Within HSE06 ΔSCF on r²SCAN+rVV10 geometries, a C atom (in C2H8NSi; bonded to 3 H and N; one of 2 alike) of the adsorbed product of the step O-SiH(NMe2)2* → O-SiH2(NMe2)* + MeN=CH2 (earlier: SiH(NMe2)3 binds at O-H and loses NMe2 as HNMe2) on a-SiO₂ with OH coverage of 4.1 nm⁻² (coverage 0.69 × 10¹⁴ cm⁻²) (remark: not checked against measurements; one small patch, and a learned potential made the glass; the surface is metastable, as it has a lower form; the product may have lower forms) is found to have a C 1s XPS chemical shift vs. gas-phase SiH[N(CH3)2]3 (C bonded to 3 H and N) of 0.30 eV. AlCl adsorbed on Al/Rh-terminated RhAl(110) was studied in optB88-vdW//rev-vdW-DF2 (remark: the same calculation in rev-vdW-DF2 missed its lab check), where its adsorption energy ΔE_ads (exothermic negative) equals -2.96 eV and its ΔEf (vs. Al(s), HCl(g), H₂(g)) equals -2.76 eV. Within HSE06 ΔSCF on r²SCAN+rVV10 geometries, an F atom (in a molecule with no bond to the surface; bonded to H; accepting an H bond from N, donating an H bond to N) of intact adsorbed HF on β-Si₃N₄ (0001) with surface densities of 6.0 nm⁻² for NH₂ and 6.0 nm⁻² for NH (coverage 0.67 × 10¹⁴ cm⁻²) (remark: not checked against measurements) is found to have a ΔBE(F 1s) vs. F bonded to H in HF(g) of -5.45 eV. An O atom (bonded to 3 In and 1 Zn at 1.99 to 2.31 Å) in amorphous In-Ga-Zn-O (In:Ga:Zn = 3:1:2) (quenched structure 7, no defects) was studied in r2SCAN meta-GGA (remark: such values missed their lab check; a learned potential made the glass), where its ¹⁷O quadrupole coupling constant (C_Q) equals 2.68 MHz and its EFG asymmetry parameter η equals 0.84. Pca2₁ HfO₂ with Gd on 12.5% and Ta on 12.5% of the cation sites (unstressed, one Hf₂₄Gd₄Ta₄O₆₄ special quasi-random structure, single-domain, long axis labelled 1, positive 3 along the polarization relative to the fluorite parent phase) was studied in r²SCAN+rVV10 (remark: not checked against measurements), where its elastic constant C11 equals 359 GPa, its elastic constant C22 equals 392 GPa, its elastic constant C33 equals 367 GPa, its elastic constant C23 equals 128 GPa, its elastic constant C13 equals 107 GPa and its elastic constant C12 equals 144 GPa. Within HISS, a Si dangling bond (backed by three Si, a centre of the Pb family) near the interface of structural model 2 of the Si(001)/SiO₂ interface (1.2 Å into the Si from interface 2, total charge 0, reaction: Si-H + HF → Si-F + H2) (remark: one path at one site in one model; the products have a lower arrangement; not checked against measurements) is found to have a total-energy change from initial to final state of -0.27 eV. An O atom (bonded to 1 In, 1 Ga and 1 Zn; 2.75 Å from the defect) at an O vacancy holding one H (charge -1; as H on metal; the missing O was bonded to 2 In, 1 Ga and 1 Zn; nearest metals Zn at 1.8 Å, Ga at 1.9 Å, In at 2.0 Å, In at 2.6 Å and In at 3.8 Å) in low-density a-InGaZnO₄ (ρ = 5.24 g/cm³) was studied in LAK on r²SCAN geometries (remark: such values missed their lab check; a learned potential made the glass; it may ionize in a larger cell; metals trap two of the electrons, and in HSE06 such forms are almost never as stable as charge +1), where its ¹⁷O quadrupole coupling constant (C_Q) equals 4.13 MHz. Within HISS, nitrogen incorporated in place of oxygen in an amorphous oxide of In, Ga and Zn in the atomic ratio 1:4:1 (remark: a learned potential made the glass; not checked against measurements, and a related check on crystals missed; a single hole may be bound too weakly) is found to have a site-to-site variation (standard deviation) of the +1/0 defect level of 0.42 eV, a site-to-site variation (standard deviation) of the 0/-1 defect level of 0.48 eV, a site-to-site standard deviation of the charge transition level ε(+1/0) relative to the VBM of 0.35 eV and a site-to-site standard deviation of the charge transition level ε(0/-1) relative to the VBM of 0.42 eV. Within HISS, an O vacancy with added 2 F near the interface of amorphous SiO2 on amorphous InGaZnO4 (3.3 Å into the amorphous InGaZnO4 from interface 1) (remark: one site in one model; includes a wider rearrangement of the stack; not checked against measurements) is found to have a total energy gain from adding 2 free F atoms, charge state 0 throughout of 9.39 eV and a passivation energy gain relative to 2 free F atoms (positive = bound), for the Fermi level at EC in a-InGaZnO₄ of 9.39 eV. Au on Si's site at the 30° Shockley partial in Si (Fd-3m) (Burgers vector 1/6⟨112⟩, line along ⟨110⟩, glide plane (111), core structure: glide set, with its core atoms paired along the line, one defect per 15.4 Å of line) was studied in r2SCAN meta-GGA (remark: this method missed its lab check), where its dislocation binding energy for a Fermi level 0.14 eV above the valence band maximum, positive if attractive equals 1.28 eV and its dislocation binding energy for a Fermi level 0.73 eV above the valence band maximum, positive if attractive equals 1.51 eV. Within rev-vdW-DF2, NH₂ on the (111) surface of iridium precovered with 7.8 fluorine atoms per nm² (surface cell area 1.03 nm²) is found to have a net Bader charge of the adsorbate of -0.03 e, an adsorbate-induced work function change of -0.38 eV and a highest unscaled harmonic adsorbate frequency ω_max of 3218 cm⁻¹. Within HSE06 ΔSCF on r²SCAN+rVV10 geometries, a C atom (bonded to 3 H and C) of intact adsorbed EtSH on amorphous Al2O3 with 7.2 F per nm² (coverage 0.90 per nm²) (remark: not checked against measurements; one small patch, and a learned potential made the glass; the surface is metastable, as it has a lower form; a bond of the surface opens) is found to have a C 1s BE shift referenced to C with 3 H and one C as bonded neighbours in ethanethiol vapour of 0.38 eV. the gas-phase dissociative electron attachment e⁻ + Si(nBu)Cl2 → Si(nBu)Cl + Cl⁻ was studied in ωB97M-V//ωB97X-D3(BJ) (remark: not checked against measurements), where its thermochemical onset at 0 K equals -0.32 eV. A rhenium-on-zirconium substitution in monoclinic zirconia (total magnetic moment 2 μB for q = -1 and 1 μB for q = -2, metastable configuration at q = -1) was studied in HISS (remark: one charge is never the lowest (negative U); the spin is unsure; a lower electronic state was found; the host also self-traps holes; such values missed their lab check), where its vertical emission energy for recombination of a valence band hole with the defect in charge state -2 equals 4.50 eV. polar orthorhombic ZrO₂ (space group 29) with cation-site Be at 3.12% and compensating O vacancies on 1.56% of the O sublattice ((111) film, biaxial strain ε = -2%, one quasi-random cation arrangement in a Zr₃₁BeO₆₃ cell) was studied in r²SCAN+rVV10 (remark: not checked against measurements), where its a equals 5.227 angstrom, its unit-cell dimension along the b axis equals 5.039 angstrom and its c equals 5.029 angstrom. Within PBE0-D3(BJ)/SMD//B3LYP-D4 with no outer waters, the aqueous conversion of [Zn(C5H5N)(H2O)5]²⁺ (octahedral, singlet, ligand bound by 1 ring N) to [Zn(C5H5N)(H2O)4]²⁺ (trigonal bipyramidal, singlet, ligand bound by 1 ring N) (balanced by liquid water; ligand, in any protonation state: pyridine) (remark: not checked against measurements) is found to have a standard Gibbs energy change at 25 °C of 2.4 kJ mol⁻¹.